Computed values

compound	symmetry	case	functional	remark	result
Ga2Ge2O7	C2/m	-	SevenNet-0 (machine-learned potential)	-	mean atomic volume 11.7 Å^3/atom
ScPd7Ge2	-	film with its surfaces parallel to the (100) planes, roughly 8 angstroms thick, using the ordered phase's crystallographic axes	HSE12s	-	WF 4.54 eV
YZnSn	P63/mmc	-	DFT (r2SCAN)	-	D(E) averaged from about 0.4 eV below to about 0.4 eV above E_F 0.174 states/eV per atom
YBiO2I2	P4mm	two-dimensional (2D) nanosheet, number of layers: 2	DFT-LDA	-	cleaving energy 0.17 J/m²
Hf3PtS8	-	neutral vacancy on the S sublattice (VS) (site 1 of 4) in a sheet, calculated in a cell of 36 atoms	vdW-DF2	-	E_vac − E_VBM 6.26 eV
ordered Hf0.25Zr0.25Ti1.5Pd2InSb	C2	-	HSE12	-	calculated band gap 0.81 eV
Y2NiGe3	P6/mmm	Pt atom occupying a Ni lattice site (PtNi), 1 of 4 replaced	DFT-LDA	doubtful: it includes the strain energy of another functional's geometry	substitution energy E_sub -0.53 eV
Ag9Cu	P4/mmm	-	HSE03	-	calculated band gap 0.00 eV
CoPtNi2Si5	P3m1	(11-20) surface, 5.6 Å film	MACE-MPA-0 (machine-learned potential)	-	surface energy 1.42 J/m²
Pd2Au3In2	C2/m	-	DFT (r2SCAN)	-	mean atomic volume 17.7 Å^3/atom
Fe6Pt5Ni	Immm	(001) facet, thickness t = 5.6 Å	DFT (PBEsol)	-	WF 5.10 eV
Nb6CN2	-	film with its surfaces parallel to the (10-10) planes, about 9 Å thick, orientation given in the ordered crystal's axes, with tungsten in place of the outermost niobium	hybrid DFT (HSE06)	-	D(E) averaged from about 0.2 eV below to about 0.2 eV above E_F 0.433 states/eV per atom
Rb2Pt3S4	Fmmm	-	hybrid DFT (HSE06)	-	calculated smallest valence-to-conduction band gap at the same k-point 2.585 eV
IrGe4	P3121	Lu atom occupying an Ir lattice site (LuIr), 1 of 6 replaced	BLYP	-	D(E) averaged from about 0.4 eV below to about 0.4 eV above E_F 0.309 states/eV per atom
MoSi2-type Au2Al	-	Pb atom occupying an Al lattice site (PbAl), 1 of 9 replaced	DFT (PBEsol)	-	substitution energy E_sub 2.24 eV
Rb2GeCl4Br2	I4/mmm	neutral Cl vacancy, 36-atom cell	DFT (PBEsol)	doubtful: the moment doesn't fit the electron count, so bands are partly filled on this k-mesh	cell spin magnetic moment 0.750 μB; largest atomic spin magnetic moment 0.166 μB